DFT results

Within HSE06+D3(BJ), C$_{2}$H$_{6}$Cu (P2$_{1}$/c) is found to have a mean atomic volume of 7 Å³ per atom.
FeNbGe$_{2}$ (Pmmn) (spins parallel) was studied in DFT (PBEsol), where its mean atomic volume equals 15 Å³ per atom.